Simulation summary

Ba₃AlF₉ (Pnma, No. 62) by r2SCAN → n(Ba 5p) per atom summed over filled states 5.9, occupied Ba 5p band center relative to the valence band maximum -8.76 eV, n(Al 3p) per atom summed over filled states 0.5, occupied Al 3p band center relative to the valence band maximum -3.51 eV, n(F 2p) per atom summed over filled states 5.8, occupied F 2p band center relative to the valence band maximum -1.70 eV
KPuO₃Cl (Cmcm, No. 63) by r²SCAN+U → n(K 3p) per atom summed over filled states 6.0, occupied K 3p band center relative to the valence band maximum -11.86 eV, n(Pu 6d) per atom summed over filled states 1.6, occupied Pu 6d band center relative to the valence band maximum -3.55 eV, n(Pu 5f) per atom summed over filled states 4.8, occupied Pu 5f band center relative to the valence band maximum -2.02 eV
Mg₂InSn (P4/mmm, No. 123) by r2SCAN → n(Sn 5p) per atom summed over filled states 3.4, occupied Sn 5p band center relative to the Fermi level -2.95 eV
Cu₂Ti₃V(PO₄)₆ (P1, No. 1) by r²SCAN+U → n(Cu 3d) per atom summed over filled states 9.6, occupied Cu 3d band center relative to the Fermi level -1.43 eV, n(Ti 3d) per atom summed over filled states 1.9, occupied Ti 3d band center relative to the Fermi level -5.95 eV, n(V 3d) per atom summed over filled states 3.0, occupied V 3d band center relative to the Fermi level -2.87 eV
(C₂H₅N₄)(NO₃) (Cc, No. 9) by r²SCAN+rVV10 → n(N 2p) per atom summed over filled states 3.1, occupied N 2p band center relative to the valence band maximum -5.69 eV
Ba5Al2As6 (Pbam) by r²SCAN+rVV10 → n(Ba 5p) per atom summed over filled states 6.0, occupied Ba 5p band center relative to the valence band maximum -13.37 eV, n(Al 3p) per atom summed over filled states 1.9, n(As 4s) per atom summed over filled states 1.7, occupied As 4s band center relative to the valence band maximum -10.01 eV, n(As 4p) per atom summed over filled states 4.4
CsRbK₄Bi₂ (P6̄m2, No. 187) by r²SCAN+rVV10 → n(Bi 6s) per atom summed over filled states 1.8, occupied Bi 6s band center relative to the valence band maximum -9.14 eV, n(Bi 6p) per atom summed over filled states 4.7, occupied Bi 6p band center relative to the valence band maximum -0.52 eV
ZrTi₂PdN (P4/mmm, No. 123) by r2SCAN → n(Zr 4d) per atom summed over filled states 2.9, occupied Zr 4d band center relative to the Fermi level -2.46 eV, n(Ti 3d) per atom summed over filled states 2.7, occupied Ti 3d band center relative to the Fermi level -1.93 eV, n(Pd 4d) per atom summed over filled states 9.2, occupied Pd 4d band center relative to the Fermi level -3.44 eV
C15H9F5N2O2SSe (P-1) by r²SCAN+rVV10 → n(F 2p) per atom summed over filled states 5.3, occupied F 2p band center relative to the valence band maximum -6.40 eV
Ca₃Pd₉B₂Bi (P3̄m1, No. 164) by r2SCAN → n(Pd 4d) per atom summed over filled states 9.4, occupied Pd 4d band center relative to the Fermi level -3.09 eV, n(B 2p) per atom summed over filled states 2.4, occupied B 2p band center relative to the Fermi level -4.53 eV, n(Bi 6s) per atom summed over filled states 1.7, occupied Bi 6s band center relative to the Fermi level -11.62 eV
Li6ZnO4 (P42/nmc) by r2SCAN → n(Zn 3d) per atom summed over filled states 10, occupied Zn 3d band center relative to the valence band maximum -4.30 eV, n(O 2p) per atom summed over filled states 5.5, occupied O 2p band center relative to the valence band maximum -1.60 eV
SrIrInGa (R3m, No. 160) by r2SCAN → n(Ga 4s) per atom summed over filled states 1.2, occupied Ga 4s band center relative to the Fermi level -6.74 eV, n(Ga 4p) per atom summed over filled states 2.3, occupied Ga 4p band center relative to the Fermi level -3.14 eV
Lu2S3 (R-3c) by r2SCAN → n(Lu 5d) per atom summed over filled states 1.8, n(Lu 4f) per atom summed over filled states 14, occupied Lu 4f band center relative to the valence band maximum -3.79 eV, n(S 3p) per atom summed over filled states 4.8, occupied S 3p band center relative to the valence band maximum -1.87 eV
Zn4AsNBr2 (I-4) by r2SCAN → n(N 2p) per atom summed over filled states 4.9, occupied N 2p band center relative to the valence band maximum -2.74 eV, n(Br 4p) per atom summed over filled states 5.7, occupied Br 4p band center relative to the valence band maximum -3.03 eV
HfZr₃Ag₂ (P4mm, No. 99) by r2SCAN → n(Hf 5d) per atom summed over filled states 3.0, occupied Hf 5d band center relative to the Fermi level -1.78 eV, n(Zr 4d) per atom summed over filled states 3.1, occupied Zr 4d band center relative to the Fermi level -1.62 eV, n(Ag 4d) per atom summed over filled states 9.7, occupied Ag 4d band center relative to the Fermi level -5.48 eV
Sc₄InSnN (Cmcm, No. 63) by r2SCAN → n(Sc 3d) per atom summed over filled states 1.7, occupied Sc 3d band center relative to the Fermi level -2.26 eV, n(In 5s) per atom summed over filled states 1.3, occupied In 5s band center relative to the Fermi level -5.86 eV, n(In 5p) per atom summed over filled states 2.8, occupied In 5p band center relative to the Fermi level -1.62 eV
La₇GdO₁₂ (I2₁2₁2₁, No. 24) by r2SCAN → n(La 5d) per atom summed over filled states 1.2, occupied La 5d band center relative to the valence band maximum -1.62 eV, n(La 4f) per atom summed over filled states 0.2, occupied La 4f band center relative to the valence band maximum -0.77 eV, n(Gd 5d) per atom summed over filled states 1.2, occupied Gd 5d band center relative to the valence band maximum -1.58 eV
Sr₃YRhO₆ (R3̄c, No. 167) by r2SCAN → n(Y 4d) per atom summed over filled states 1.3, occupied Y 4d band center relative to the valence band maximum -3.37 eV, n(Rh 4d) per atom summed over filled states 7.3, occupied Rh 4d band center relative to the valence band maximum -2.38 eV, n(O 2p) per atom summed over filled states 5.1, occupied O 2p band center relative to the valence band maximum -2.92 eV
Ni(UO2)2(AsO4)2·12H2O (P-1) by r²SCAN+U+rVV10 → n(O 2p) per atom summed over filled states 4.9, occupied O 2p band center relative to the valence band maximum -3.13 eV
HfV6Sn4 (R-3m) by r2SCAN → n(Sn 5p) per atom summed over filled states 3.1, occupied Sn 5p band center relative to the Fermi level -3.45 eV
C₉H₁₁FN₆O₂ (P1̄, No. 2) by r²SCAN+rVV10 → n(C 2p) per atom summed over filled states 2.3, occupied C 2p band center relative to the valence band maximum -5.74 eV, n(H 1s) per atom summed over filled states 0.6, occupied H 1s band center relative to the valence band maximum -6.71 eV, n(O 2p) per atom summed over filled states 4.7, occupied O 2p band center relative to the valence band maximum -3.22 eV
In3(BF4)2 (R-3m) by r2SCAN → n(In 5s) per atom summed over filled states 1.6, occupied In 5s band center relative to the Fermi level -3.99 eV, n(In 5p) per atom summed over filled states 0.9, occupied In 5p band center relative to the Fermi level -3.39 eV, n(B 2p) per atom summed over filled states 0.8, occupied B 2p band center relative to the Fermi level -9.07 eV
potassium tetrachloroplumbate(II) (Pbam, No. 55) by r²SCAN+rVV10 → n(K 3p) per atom summed over filled states 6.0, occupied K 3p band center relative to the valence band maximum -11.90 eV, n(Pb 6s) per atom summed over filled states 2.0, occupied Pb 6s band center relative to the valence band maximum -5.93 eV, n(Pb 6p) per atom summed over filled states 1.2, n(Cl 3p) per atom summed over filled states 5.6
MgAu₄Zn₂Ga (R3̄m, No. 166) by r2SCAN → n(Au 5d) per atom summed over filled states 9.7, occupied Au 5d band center relative to the Fermi level -5.28 eV, n(Zn 3d) per atom summed over filled states 10, occupied Zn 3d band center relative to the Fermi level -8.00 eV, n(Ga 4s) per atom summed over filled states 1.5, occupied Ga 4s band center relative to the Fermi level -7.02 eV